First-principles data

When the elementary step Al(CH₃)₂Cl* → Al(CH₃)₂* + Cl* on CoAl(110) (Al/Co termination, CH₃ precoverage 6.6 nm⁻²) (A = 0.91 nm²) is calculated with harmonic transition-state theory on rev-vdW-DF2 (remark: this method missed its lab check on clean surfaces' barriers; the layer rearranges into a higher form than its reference, and a lower one may exist; an adsorbed state may be short-lived; the barrier may be too high, as the path starts above the reactants' lowest state; the saddle has no imaginary mode on a rigid slab), the log₁₀ of the forward rate constant k_f (s⁻¹) at 200 °C is 3.9, the log₁₀ of the forward rate constant k_f (s⁻¹) at 300 °C is 5.4, the log₁₀ of the forward rate constant k_f (s⁻¹) at 400 °C is 6.5 and the log10 of the reverse rate constant in s⁻¹ at 300 °C, per site at unit coverages is 5.7.
We ran rev-vdW-DF2//r2SCAN+rVV10 on the reaction OH* + EtOH → OEt* + H2O (surface group's replacement) on OH-terminated α-cristobalite SiO₂(101) with 4.9 OH nm⁻² as single silanols (simulation cell of area 1.63 nm²) (remark: not checked against measurements) and found that its reactant adsorption energy (negative if bound) is -0.83 eV, its E_rxn (non-interacting reactants to non-interacting products) is -0.05 eV, its reaction energy ΔE at the best site sampled, with reactants and products at infinite separation is -0.14 eV, its ΔE (separated reactants → adsorbed products, before desorption) is -0.78 eV and its gaseous product desorption energy is 0.74 eV.
When a Zn atom (bonded to 5 O; 3.38 Å from the defect) at an O vacancy (charge +2; the missing O was bonded to 1 In, 2 Ga and 1 Zn; nearest metals In at 2.2 Å, Ga at 2.3 Å, Ga at 2.3 Å, Zn at 2.4 Å and Ga at 3.2 Å) in amorphous 1:2:1 indium-gallium-zinc oxide is calculated with HSE06 on r2SCAN geometries (remark: such values missed their lab check; a learned potential made the glass; includes a lasting rearrangement of the glass), the ⁶⁷Zn quadrupole coupling C_Q (eQV_zz/h) is -7.8 MHz.
We ran optB88-vdW//rev-vdW-DF2 on the reaction H2* → 2 H* on Ru/Si-terminated CsCl-type RuSi(110) precovered with 14.4 Si per nm² (A = 0.97 nm²) (remark: the same calculation in rev-vdW-DF2 missed its lab check on clean surfaces' barriers; the surface itself rearranges) and found that its E_a of the reverse step, with the products adsorbed apart as the reference is 1.47 eV.
When (Zn, La) co-substituted perovskite BaZrO₃ (1 Zn on Zr sites and 2 La on Ba sites per 8 formula units) (stress-free P1 cell, most stable ordering found, pseudocubic frame with a ≤ b ≤ c) is calculated with DFT (LDA) (remark: the same calculation in PBEsol on the r2SCAN+rVV10 structure missed its lab check), the aa component of the electronic dielectric tensor is 4.95, the high-frequency dielectric constant along b is 5.02 and the optical dielectric constant along the c axis is 5.00.
We ran hybrid DFT (HSE06) on a Si dangling bond (backed by three Si) with B in place of the Si near the interface of Al2O3 on Si(001) (0.9 Å into the Si from interface 1, the upper (001) face of Si against Al2O3) (remark: one site in one model; shallow levels aren't counted) and found that its stable charge state at the Si VBM is 0.00 e and its stable charge q with the Fermi energy at the bottom of the Si conduction band is -1 e.
When a defect pair of C incorporated on the O sublattice and C incorporated on the O sublattice (CO–CO) in baddeleyite (ZrO₂) (charge +1, spin 1/2, on the O site with 3 Zr at a mean 2.09 Å and the O site with 3 Zr at a mean 2.09 Å, about C1 symmetry, nucleus: Zr with 6 O at 2.06 to 2.22 Å and 1 C at 2.38 Å, 2.38 Å from the atom with the most spin) is calculated with DD-PBE0 on HSE06 geometries, the integrated spin magnetization in the atom's Voronoi volume is 0.055 electrons.
We ran HSE06 on r2SCAN geometries on an O atom (bonded to 2 In and 2 Zn; 3.72 Å from the defect) at an O vacancy (charge +2; the missing O was bonded to 2 In and 2 Zn; nearest metals Zn at 1.8 Å, Zn at 2.0 Å, In at 2.4 Å, In at 2.4 Å and Ga at 3.1 Å) in amorphous In-Ga-Zn oxide (In:Ga:Zn = 5:1:3) (remark: such values missed their lab check; a learned potential made the glass; includes a lasting rearrangement of the glass) and found that its ¹⁷O quadrupole coupling constant (C_Q) is -2.17 MHz.
We ran PBEsol ΔSCF on r2SCAN+rVV10 geometries on a surface Al atom (bonded to 4 O, and to O of the adsorbate; 0.7 Å below the adsorbate-free surface's top heavy atom) beside intact adsorbed acetic acid on hydroxylated (11̄02) surface of α-Al₂O₃ with OH coverages of 4.1 nm⁻² (terminal) and 4.1 nm⁻² (bridging) (coverage 0.82 × 10¹⁴ cm⁻²) (remark: its calibration, in a metal, may not carry over; a bond of the surface opens) and found that its BE(Al 2p3/2) relative to E_vac of the surface prior to adsorption (single-line experimental calibration) is 79.44 eV.
When a C monovacancy (VC) in 3C-SiC (net magnetization 0 μB (q = +2), 1 μB (q = +1)) is calculated with hybrid DFT (HSE06), the ΔQ in the one-dimensional configuration coordinate diagram (+2/+1) is 1.64 amu^½ Å and the largest atomic displacement between the +2 and +1 charge states is 0.13 Å.
We ran r2SCAN+rVV10 on the reaction Si-O + NH3 → Si-NH2 + H-O of one molecule with one Si-O bond in amorphous ZrSiO4 (at one 1.64 Å bond picked as typical, with the attacked Si bonded to 4 O, and the leaving O to 2 Si at an angle of 120° to the bond, with the molecule beside it, before it reacts) (remark: a learned potential made the glass; other bonds change too) and found that its distance between the attacked Si and the leaving O is 1.64 Å, its distance of the molecule's nitrogen atom from the attacked silicon atom is 3.43 Å, its d(N_molecule–H_transferred) is 1.02 Å and its O(leaving)–H(transferred) distance is 2.67 Å.
When a defect pair of Sn incorporated on the Zn sublattice and the H interstitial (Sn_Zn–Hᵢ) in ZnO (net magnetization 1 μB (q = +2), 0 μB (q = +1)) is calculated with DFT (r2SCAN) (remark: one charge is never the lowest (negative U); the pair isn't bound at some charges; from an extrapolated curve; such barriers missed their lab check, and real ones can be far lower), the classical barrier for electron capture at charge state +2 (configuration-coordinate diagram) is 0.08 eV, the non-radiative electron-capture barrier by Marcus theory, starting from charge state +2 is 0.10 eV and the ΔE_b for h⁺ capture (Marcus), initial charge state +1 is 0.14 eV.
When gaseous Sb(NH2)2 (name: diamidoantimony) is calculated with binary-encounter-Bethe (BEB) theory on Hartree-Fock orbitals with an ωB97M-V threshold (remark: this method missed its lab check), the σ_max (total electron-impact ionization) is 9.83 Å².
When a C atom (bonded to 3 H and C; C-C 1.48 Å) of intact adsorbed acetylacetone (enol) on hydroxylated m-HfO₂(1̄11) with 2.3 terminal OH, 2.3 bridging OH and 2.3 H₂O per nm² (coverage 0.76 × 10¹⁴ cm⁻²) is calculated with r2SCAN ΔSCF on r2SCAN+rVV10 geometries (remark: not checked against measurements; at best metastable, as a reacted form is lower), the C 1s CLS (zero at C attached to 3 H and C in gas-phase acacH, with a heavy-atom bond length of 1.49 Å) is 0.25 eV, the initial-state part of the C 1s shift (relative to C bonded to 3 H and C in gaseous Hacac, 1.49 Å from its heavy neighbour) is 1.08 eV and the final-state (screening) part of the C 1s shift (relative to C bonded to 3 H and C in gaseous Hacac, 1.49 Å from its heavy neighbour) is -0.83 eV.
When an O atom (bonded to 3 Ga; 2.99 Å from the defect) (the lower in coupling of 2 such) at interstitial H (charge -1; as H on metal; nearest metals Ga at 1.6 Å, Zn at 1.9 Å, Ga at 3.0 Å, Ga at 3.2 Å and Ga at 3.2 Å) in a-Ga-Zn-O (cation ratio Ga:Zn = 5:1) is calculated with LAK on r2SCAN geometries (remark: such values missed their lab check; a learned potential made the glass; usually not the lowest form at this charge), the ¹⁷O quadrupole coupling constant (C_Q) is 3.50 MHz.
We ran r2SCAN ΔSCF on r2SCAN+rVV10 geometries on a C atom (in C2H5N; bonded to 3 H and N) of reacted SiMe2(NMe2)2 (split into C4H12NSi (on Ta), C2H5N (on Ta) and H (on Ta)) on uncovered (110) face of tantalum (coverage 0.81 × 10¹⁴ cm⁻²) (remark: its lab check passed, but had no case like this; other products may be lower) and found that its C 1s core-level binding energy relative to E_F (calibrated against one experimental peak) is 285.57 eV.